DFT results

* ordered K0.4Li0.6I in No. 12: HSE mean distance from K to its 7 nearest neighbours 3.636 Å